## CsAlC2S6 (R-3)
PBEsol+D3(BJ) results
formation energy from the elements: -0.46 eV/atom

## CrP2 (P-6m2)
PET-OMat-S+D3(BJ) (machine-learned potential) results
formation energy from the elements: -0.39 eV/atom

## NaCl-type ZnSe
DFT-r2SCAN results
formation energy from the elements: -0.53 eV/atom
expt.: ZnSe (F-43m): formation enthalpy -163 kJ/mol, or -0.8447 eV/atom (298 K)

## Pt3SiGe4 (R3m)
vdW-DF-cx results
remark: doubtful: it includes the strain energy of another functional's geometry
formation energy from the elements: -0.04 eV/atom

## TaW2Ru (F-43m)
PET-OMat-S (machine-learned potential) results
formation energy from the elements: -0.04 eV/atom

## half-Heusler CuMgBi (F-43m)
PET-OMat-S (machine-learned potential) results
formation energy from the elements: -0.10 eV/atom

## Ag2HgGeS2Se2 (C2)
MACE-MPA-0 (machine-learned potential) results
formation energy from the elements: -0.22 eV/atom

## Cd2Cu2SiGe (P-6m2)
SevenNet-0 (machine-learned potential) results
remark: doubtful: it relaxed to a cell whose proportions differ from the given one's by over 8%
formation energy from the elements: 0.16 eV/atom

## Ag3AsO4 (P-43n)
DFT-r2SCAN results
formation energy from the elements: -0.75 eV/atom
expt.: formation enthalpy -634.6 kJ/mol

## SrAg2Cu (R3m)
MACE-MPA-0 (machine-learned potential) results
formation energy from the elements: -0.12 eV/atom

## Mg5PdAl (P4/mmm)
SG4 results
formation energy from the elements: -0.19 eV/atom

## Zn3Hg3Se5Te (P3m1)
DFT (LDA) results
remark: doubtful: it includes the strain energy of another functional's geometry
formation energy from the elements: -0.33 eV/atom

## BaCaPdCd (R3m)
DFT-r2SCAN results
formation energy from the elements: -0.42 eV/atom

## NbCo2Ni (P4/mmm)
r2SCAN+rVV10 results
formation energy from the elements: -0.12 eV/atom

## VAu3 (I4/mmm)
optPBE-vdW results
remark: not the ground state
formation energy from the elements: 0.04 eV/atom

## Ti5MoSb2 (P-4m2)
DFT (LDA) results
formation energy from the elements: -0.44 eV/atom